Simulation summary

reaction Ru(dmbd)* + O* → Ru(CH3C(CH)C(CH2)CH3)* + OH* on Ru(10-15), dmbd: 2,3-dimethylbutadiene | optB88-vdW//rev-vdW-DF2 (remark: the same calculation in rev-vdW-DF2 missed its lab check) | activation barrier from the separately adsorbed reactants: 1.58 eV
graphite(0001) surface, one impact of a neutral 14 eV Ar atom, incident at 45° from the normal, on a line that passes 1.90 Å from C at the top and 1.47 Å from C at the top, slab at 0 K | r²SCAN molecular dynamics (remark: one trajectory, not a mean) | greatest depth of the Ar (below the host's highest atom, negative above it): -1.61 Å | closest approach of the projectile to any C atom: 2.08 Å | greatest recoil energy of any of the slab's C atoms: 1.32 eV
Si–Sn bond cleavage in SiH₂(OH)-SnH₃ (a cluster model of SiGeSn) by OH⁻ in aqueous solution, 3 further explicit waters, etchant at 1 mol/L, associative path | ωB97M-V/SMD//B3LYP-D4 (remark: this method missed its lab check) | electronic energy of the product complex relative to the separated reactants: -147.1 kJ/mol
RP-phase Sr₂TiO₄ with 4 Ba_Sr per 4 f.u., lowest arrangement found, stress-free, space group P4/nmm, the ideal Ruddlesden-Popper cell's axes a ≤ b | LDA (remark: the same calculation in PBEsol on the r2SCAN+rVV10 structure missed its lab check) | optical permittivity along a: 5.26 | optical permittivity along b: 5.26 | optical permittivity along c: 4.96
amorphous In-Ga oxide (In:Ga = 1:1), O atom (bonded to 3 In and 1 Ga; 3.19 Å from the defect) at interstitial H (charge -1; as a hydroxyl; nearest metals Ga at 2.4 Å, In at 2.6 Å, In at 2.7 Å, Ga at 2.8 Å and Ga at 2.9 Å) | r²SCAN (remark: such values missed their lab check; a learned potential made the glass; the structure isn't a minimum in HSE06; metals trap two of the electrons, and in HSE06 such forms are almost never as stable as charge +1; includes a lasting rearrangement of the glass) | quadrupole coupling C_Q of ¹⁷O: -2.98 MHz | field-gradient asymmetry η: 0.53
amorphous oxide with a metal composition of In:Ga:Zn = 1:3:2, Zn atom (bonded to 4 O; 3.57 Å from the defect) at an O vacancy holding one H (charge +1; as H on metal; the missing O was bonded to 2 Ga and 1 Zn; nearest metals Ga at 1.9 Å, Zn at 1.9 Å, Ga at 2.4 Å, Ga at 3.7 Å and Zn at 3.9 Å) | HSE06 on r²SCAN geometries (remark: such values missed their lab check; a learned potential made the glass) | quadrupole coupling C_Q of ⁶⁷Zn: -15.5 MHz
Cl⁺ + Ag + 2e⁻ channel in the electron ionization of gas-phase AgCl | r²SCAN-D4//ωB97X-D3(BJ) (remark: not checked against measurements) | thermochemical threshold energy at 0 K: 16.21 eV
germanium, Ti_Ge defect | DD-RSH-CAM (remark: an unsure finite-size correction; a charge may not be stable; this method missed its lab check on levels) | zero phonon line (hole capture at charge -1): 0.53 eV
third transition state in the aqueous cleavage of the Si-O bond of Si(OH)3-OGe(OH)3 (a cluster model of SiGe's oxide) by HF2⁻, 3 further explicit waters, etchant at 1 mol/L, associative path; at this point: Si-O breaks | B3LYP-D4/C-PCM | Si-O distance (bond to the leaving group): 2.189 Å | magnitude of the imaginary frequency: 110 cm-1
β-Si₃N₄ (0001) surface with NH₂ and NH densities of 6.0 and 6.0 nm⁻², respectively, reaction N-H* + SiH(NMe2)3 → N-SiH(NMe2)2* + HNMe2 (first ligand exchange), 1.50 nm² cell | r²SCAN+rVV10 (remark: this method missed its lab check on barriers) | activation barrier (from the adsorbed state): 1.46 eV | transition-state energy (relative to the separated reactants): 0.84 eV | reverse barrier (from the adsorbed products): 1.70 eV | overall barrier (largest rise from any state to a later one, desorption included): 1.46 eV
gas-phase reaction of Ru(C₆H₆) with H₂O giving the oxidative-addition product RuH(C₆H₆)(OH) | PW6B95-D3(BJ)//ωB97X-D3(BJ) (ωB97X-V for some structures) (remark: the same calculation in ωB97M-V missed its lab check on transition metals' reaction enthalpies) | reaction enthalpy at 298 K: -141.6 kJ/mol
single Ti adatom on 4% biaxially tensile-strained freestanding monolayer 2H-MoS₂ | rev-vdW-DF2 | most stable charge with Fermi level in mid gap: 0.00 e
pristine (1̄11) facet of m-ZrO₂, surface Zr atom (bonded to 6 O, and to O of the adsorbate; 1.3 Å below the adsorbate-free surface's top heavy atom) beside intact adsorbed iPrOH, coverage 0.75 per nm² | r²SCAN ΔSCF on r²SCAN+rVV10 geometries (remark: its lab check passed, but had no case like this; less sure for a transition metal in a compound) | core-level Zr 3d5/2 binding-energy shift (relative to the substrate's own line): 0.04 eV | initial-state part of the Zr 3d5/2 shift (relative to the substrate's own line): -0.04 eV | final-state (screening) part of the Zr 3d5/2 shift (relative to the substrate's own line): 0.08 eV
initially bare RuO₂(110) after substitution of 0.9 O per nm², each by 2 Cl, 1.18 nm² cell | r²SCAN+rVV10 (remark: from a provisional projection) | mean ICOHP of the intact back bonds to O before the modification (surface Ru bonded to 1 Cl of the added atoms): -4.02 eV | mean ICOHP of the intact back bonds to O after the modification (surface Ru bonded to 1 Cl of the added atoms): -3.99 eV
the aqueous cleavage of the Si-N bond of Si(OSiH3)2(NH2)-NHSiH3 (a cluster model of silicon oxynitride) by acid hydrolysis with H3O⁺, 3 further explicit waters, etchant at 1 mol/L, associative path | r²SCAN-D4/SMD//B3LYP-D4 (remark: this method missed its lab check) | Gibbs energy of the reactant complex relative to the separated reactants (25 °C): 1.4 kJ/mol | Gibbs energy of the first transition state relative to the separated reactants (Si-O forms, 25 °C): 25.5 kJ/mol | Gibbs energy of the first intermediate relative to the separated reactants (adduct, 25 °C): -0.8 kJ/mol | Gibbs energy of the second intermediate relative to the separated reactants (adduct, 25 °C): 7.3 kJ/mol | Gibbs energy of the third transition state relative to the separated reactants (H transfer, 25 °C): 6.7 kJ/mol | Gibbs energy of the third intermediate relative to the separated reactants (adduct, 25 °C): -28.3 kJ/mol
aluminum antimonide, Ti_Al defect | HSE06 (remark: spin-orbit coupling matters here, and is left out; less sure for a partly filled d or f shell; this method missed its lab check) | transition level above valence band (0/-1): 0.94 eV | transition level below conduction band (0/-1): 0.81 eV